| formula | system | functional | remark | result |
|---|---|---|---|---|
| surface decomposition of CH2NH2* to CH2NH* + H* on the Si termination of TiSi2(111) in the C54 phase | - | r2SCAN+rVV10//rev-vdW-DF2 | not checked against measurements | reaction energy relative to isolated adsorbed species, without coadsorbate interactions -0.32 eV |
| clean Ru(0001) | reaction [C7H5O]* + HfCl4 → Cl* + [C7H5O]HfCl3* at a full inhibitor layer of benzaldehyde (bound by benzaldehyde → C7H5O* + ½ H2; 2.5 per nm²), 1.57 nm² of surface per supercell | optB88-vdW//r2SCAN+rVV10 | not checked against measurements | ΔEr for forming the adsorbed products from the non-interacting reactants -1.21 eV |
| the reaction Mo((CH3)3CNH)(NH)* → Mo((CH3)3CN)(NH)* + H* on Mo/N-terminated β-Mo2N(001) | - | RPBE//rev-vdW-DF2 | this method puts whole depositions too far uphill; the program warned about an electronic state | reaction energy relative to isolated adsorbed species, without coadsorbate interactions -0.40 eV |
| the reaction SiClI3* → SiI3* + Cl* on Si-terminated tetragonal WSi2(112) | - | r2SCAN+rVV10//rev-vdW-DF2 | not checked against measurements; an adsorbate has partly split | reaction energy relative to isolated adsorbed species, without coadsorbate interactions -1.51 eV |
| reaction Ti(CH3CH(CH3)O)4(NH2)* + H* → Ti(CH3CH(CH3)O)3(NH2)* + CH3CH(CH3)OH* on N/Ti-terminated TiN(100) | - | optB88-vdW//rev-vdW-DF2 | this method puts whole depositions too far uphill | reaction energy relative to isolated adsorbed species, without coadsorbate interactions 0.47 eV |
| Al(C2H5)2Br* → Al(C2H5)Br* + C2H5* step on the Al-terminated (110) facet of γ-TiAl | - | r2SCAN+rVV10//rev-vdW-DF2 | this method puts whole depositions too far uphill; the slab's lower magnetic state isn't used | reaction energy relative to isolated adsorbed species, without coadsorbate interactions 0.03 eV |
| amorphous SiO2 surface bearing 4.1 OH groups per nm² | reaction O-H* + O-AlMe(OiPr)* → (O)2Al(OiPr)* + CH4 (later ligand exchange; following O-H* + AlMe2(OiPr) → O-AlMe(OiPr)* + CH4; the grafted Al is bonded to one O and one OH of the surface), slab model with a 1.45 nm² lateral cell | r2SCAN+rVV10 | not checked against measurements; one patch of a glass that a learned potential made | reaction energy with products at infinite separation -0.02 eV; energy change of reaction to the separated products at the most favorable site identified -0.20 eV |
| TiF* + H* → Ti* + HF* on Al3Ti (110), Al-terminated surface | - | optB88-vdW//rev-vdW-DF2 | this method puts whole depositions too far uphill | reaction energy relative to isolated adsorbed species, without coadsorbate interactions 2.29 eV |
| the reaction CH3C(C)NC* → CH3CC* + CN* on Al/Co-terminated CoAl(110) | - | optB88-vdW//rev-vdW-DF2 | not checked against measurements; the program warned about an electronic state | reaction energy relative to isolated adsorbed species, without coadsorbate interactions -0.21 eV |
| CH2CHCH2O* dissociation to CH2CHCHO* + H* at the (111) surface of copper | - | optB88-vdW//rev-vdW-DF2 | not checked against measurements | reaction energy relative to isolated adsorbed species, without coadsorbate interactions 0.27 eV |
| Si(100)-(2×1):Cl with one Cl on each dimer atom | etch step (*Si)SiCl3 + *Si-Cl → *Si-*Si + SiCl4(g) (SiCl4 leaving, with a neighbour's Cl; once the site has reacted with 2 Cl2), periodic surface cell, 1.18 nm² in area | rev-vdW-DF2//r2SCAN+rVV10 | not checked against measurements; includes the strain of a crowded layer | ΔE of reaction to fully separated products, at the best site located -1.05 eV; reaction energy excluding product desorption -0.54 eV |
| splitting of surface-bound Rh(CH3CH(CH2)CH3)(PF3)2 into Rh(PF3)2 and CH3CH(CH2)CH3 adsorbates on the aluminum/rhodium-terminated (110) face of RhAl | - | RPBE//rev-vdW-DF2 | this method puts whole depositions too far uphill | reaction energy relative to isolated adsorbed species, without coadsorbate interactions -0.68 eV |
| conversion of Ta(CH3C(CH2)CH3)Br4* to TaBr4* plus CH3C(CH2)CH3* on the Al3Ta(110) slab terminated by aluminum | - | rev-vdW-DF2 | this method puts whole depositions too far uphill | reaction energy relative to isolated adsorbed species, without coadsorbate interactions -0.98 eV |
| amorphous HfO2 with 6.7 OH per nm² | reaction O-H* + HfI4 → O-HfI3* + HI, 1.19 nm² cell | rev-vdW-DF2//r2SCAN+rVV10 | not checked against measurements; one patch of a glass that a learned potential made | ΔEr for forming the adsorbed products from the non-interacting reactants -2.02 eV; ΔE_rxn (separated reactants → separated products) -1.60 eV; byproduct desorption energy, E_des 0.42 eV |
| AlHBr(a) → AlBr(a) + H(a) on Al3Sc(111)-Al/Sc | - | RPBE//rev-vdW-DF2 | this method puts whole depositions too far uphill | reaction energy relative to isolated adsorbed species, without coadsorbate interactions -0.22 eV |
| otherwise H-covered Ge(110) | reaction SiH2CH3* → SiH* + CH4(g) (elimination from an adsorbed fragment; the group's CH3 leaves with one of its own H atoms) at two bonded surface atoms (Ge-SiH2CH3 and Ge-H), 1.36 nm² cell | RPBE//r2SCAN+rVV10 | not checked against measurements | reaction energy with products at infinite separation 1.27 eV; surface reaction energy excluding product desorption 1.34 eV; E_des (product) -0.07 eV |
| splitting of surface-bound NO into adsorbed nitrogen and oxygen atoms on Co/Si-terminated CoSi2(110) | - | optB88-vdW//rev-vdW-DF2 | not checked against measurements | reaction energy relative to isolated adsorbed species, without coadsorbate interactions -3.03 eV |
| CH3CC* -> CH2CC* + H* on PtSi(011) with Si termination, in the b < a < c setting | - | r2SCAN+rVV10//rev-vdW-DF2 | not checked against measurements | reaction energy relative to isolated adsorbed species, without coadsorbate interactions -0.50 eV |
| bond scission in adsorbed cyclo[CH2CH2CHCHCH] yielding CpH(ads) and H(ads) on IrAl(110) with a terminating layer of Al and Ir | - | rev-vdW-DF2 | not checked against measurements | reaction energy relative to isolated adsorbed species, without coadsorbate interactions -0.64 eV |
| splitting of chemisorbed CH3NH2 into adsorbed CH3NH and a hydrogen adatom on Al-terminated θ-CuAl2(001) | - | rev-vdW-DF2 | not checked against measurements | reaction energy relative to isolated adsorbed species, without coadsorbate interactions -0.27 eV |
| the reaction SiF2* → SiF* + F* on Ni/Si-terminated NiSi(111) | - | optB88-vdW//rev-vdW-DF2 | not checked against measurements | reaction energy relative to isolated adsorbed species, without coadsorbate interactions -0.53 eV |
| decomposition of surface-bound CHCC to surface-bound CH and C2 on silicon-terminated tetragonal MoSi2(112) | - | r2SCAN+rVV10//rev-vdW-DF2 | not checked against measurements; the surface itself rearranges | reaction energy relative to isolated adsorbed species, without coadsorbate interactions 0.86 eV |
| surface reaction Al(N(CH3)3)_ad → Al_ad + N(CH3)3_ad on the (0001) facet of Co | - | r2SCAN+rVV10//rev-vdW-DF2 | this method puts whole depositions too far uphill | reaction energy relative to isolated adsorbed species, without coadsorbate interactions 0.41 eV |
| bare Mo(110) | reaction MoCl5 → MoCl4* + Cl* at a full inhibitor layer of 3-hexyne (bound by hexyne → C6H9* + ½ H2; 3.3 per nm²), 1.54 nm² cell | optB88-vdW//r2SCAN+rVV10 | not checked against measurements; a product has no bond to the surface, and might desorb | ΔEr for forming the adsorbed products from the non-interacting reactants -1.94 eV |
| CH2CH* + O* -> CH2C* + OH* on Pt (111) | - | rev-vdW-DF2 | not checked against measurements | reaction energy relative to isolated adsorbed species, without coadsorbate interactions -0.21 eV |
| elementary step Ni(CH3CH(CH3)NCHCNCH(CH3)CH3)_ad → Ni_ad + CH3CH(CH3)NCHCNCH(CH3)CH3_ad on silicon-terminated NiSi2(111) | - | RPBE//rev-vdW-DF2 | this method puts whole depositions too far uphill | reaction energy relative to isolated adsorbed species, without coadsorbate interactions -0.02 eV |
| elementary step CH2CHC* + * → CHCHC* + H* on Mo3Si(110) with Si termination | - | rev-vdW-DF2 | not checked against measurements | reaction energy relative to isolated adsorbed species, without coadsorbate interactions 0.12 eV |
| Ru(CH3)Cl3* + H* → RuCl3* + CH4* on Al-terminated RuAl(100) | - | RPBE//rev-vdW-DF2 | this method puts whole depositions too far uphill; a bond is so stretched that an adsorbate may be little more than its pieces | reaction energy relative to isolated adsorbed species, without coadsorbate interactions -0.17 eV |
| reaction Ru(acac)2(CO)2* → Ru(CH3C(O)CC(CH3)O)(acac)(CO)2* + H* on Ru/Si-terminated CsCl-type RuSi(110) | acac: acetylacetonate | RPBE//rev-vdW-DF2 | this method puts whole depositions too far uphill | reaction energy relative to isolated adsorbed species, without coadsorbate interactions 0.05 eV |
| clean Si(001)-2×1 terminated by a monolayer of Ge | reaction C (second layer) + Ge (top layer) → C (top layer) + Ge (second layer) (direct exchange between the top two layers; the two bonded atoms swap places directly, with no adatom or vacancy to help), slab model with a 2.36 nm² lateral cell | RPBE//r2SCAN+rVV10 | not checked against measurements | reaction energy (ΔE_rxn) 0.29 eV |
| amorphous Si3N4 with surface densities of 4.3 NH2 and 4.3 NH per nm² | reaction [C2H3O2]* + HfCp2Cl2 → Cl* + [C2H3O2]Hf(C5H5)2Cl (HfCp2Cl2 = dichlorobis(cyclopentadienyl)hafnium) at a full inhibitor layer of acetic acid (bound by AcOH + NH2* → C2H3O2* + NH3; 4.3 per nm²), 1.16 nm² of surface per supercell | HSE06-D3(BJ)//r2SCAN+rVV10 | not checked against measurements; its edge-sharing tetrahedra may be unusually reactive; one patch of a glass that a learned potential made; the slab has a lower form | ΔE_rxn (separated reactants → separated products) 1.54 eV |
| otherwise H-passivated Si(001)-2×1 surface | reaction Br* + H* → HBr(g) (recombinative desorption) at neighbouring atoms of two dimers in one row (Ge-Br and Ge-H), slab model with a 2.36 nm² lateral cell | HSE06-D3(BJ)//r2SCAN+rVV10 | not checked against measurements | reaction energy with products at infinite separation 2.65 eV |